DFT results

DFT (r2SCAN) gives a neutral Ge interstitial in Ba2ZnGe2O7 (P-421m) (24-atom cell) a largest shift of a host atom of 1.454 Å. DFT (LDA) gives a neutral B interstitial in RuB2 (Pmmn) (24-atom cell) a density of states within about 0.4 eV of the Fermi level of 0.281 states/eV per atom. PET-OMAD-S (machine-learned potential) predicts that the (010) surface of ZrNb2 (Fmmm) (14.8 Å film) has a surface energy of 1.7 J/m². PW91 predicts that the Mg3HgSTe3 (11-20) surface (P3m1, No. 156) (6.7-Å-thick slab) has an ionization potential of 5.4 eV. MACE-MPA-0 (machine-learned potential) gives an atomically thin sheet of C2AsPTe an energy of mixing from C2As2Te and C2P2Te as such sheets of -11.03 meV/atom. In the lab, HAlO2 (boehmite, Cmcm) shows a mean surface energy of 0.5 J/m² (surface enthalpy). DFT-PBE gives the (010) surface of diaspore (HAlO2) (Pnma) (5.7 Å film) (remark: doubtful: it includes the strain energy of another functional's geometry) a surface energy of 1.3 J/m². LDA (VWN) predicts that the LiHg3 (0001) surface (P6_3/mmc, No. 194) (9.6-Å-thick slab) (remark: doubtful) has a density of states within about 0.2 eV of the Fermi level of 0.401 states/eV per atom. DFT (LDA) gives the Al2PAs (11-20) surface (R3m, No. 160) (7.9-Å-thick slab) an electron affinity of 4.5 eV. DFT-PBEsol gives the YCu (110) surface (Pm-3m, No. 221) (7.3-Å-thick slab) a mean distance to the nearest neighbour of 2.880 Å, a distance between the film's outermost nuclei of 4.861 Å and a shortest distance between two atoms of 2.789 Å. DFT-PBE predicts that the Pt2InAs (100) surface (Pmn2_1, No. 31) (5.5-Å-thick slab) has a theoretical band gap of 0.0 eV. PET-OMat-S+D3(BJ) (machine-learned potential) gives InSc3Al2N6 (Cm) a shear modulus (Hill average) of 52.52 GPa, a Young's modulus (Hill average) of 141.0 GPa, a highest zone-centre vibration of the computed cell of 740.9 cm⁻¹, a Poisson's ratio (Hill average) of 0.342, a longitudinal speed of sound in a polycrystal of 7.276 km/s and a transverse speed of sound in a polycrystal of 3.564 km/s. DFT (LDA) predicts that a sheet of NbS2 (P63/mmc) (1 layer) has a work function of 6.3 eV. DFT-PBEsol predicts that Pb5Se3Te2 (C2/m, No. 12) has a volume of 30 Å³ per atom. When Pt2Ge (P-62m) is measured, a = 6.68, c = 3.53 Å (Fe2P type). DFT-PBE predicts that Fe2P-type Pt2Ge (P-62m, No. 189) has a lattice constant a of 6.825 Å, a lattice constant c of 3.529 Å, a density of 16.20 g/cm³, a mean distance to the nearest neighbour of 2.514 Å and a shortest distance between two atoms of 2.462 Å. In the lab, TiO2 (rutile, P42/mnm) shows a formation enthalpy of -945 kJ/mol, or -3.26 eV/atom (298.15 K). DFT-PBE gives TiO2 (P3_221, No. 154) an energy of formation of -3.0 eV per atom. DFT-PBEsol predicts that GeSnO4 (Cmmm, No. 65) has a volume of 11 Å³ per atom.